According to rVV10, HgNO2 (space group P21/c) (at 3 GPa) has a V/N of 14 Å³/atom.